Calculations on lanthanum(III) fluoride (P63/mmc) with r2SCAN meta-GGA (remark: has imaginary modes) yield a minimum phonon frequency (negative if imaginary) of -104 cm-1, a maximum phonon frequency of 462 cm-1 and an ωLO,max at Γ of 462 cm-1.
With r2SCAN+U, we obtain for MgVF5 (C2/c) (remark: has imaginary modes) a minimum phonon frequency (negative if imaginary) of -73 cm-1, a maximum phonon frequency of 741 cm-1 and an ωLO,max at Γ of 741 cm-1.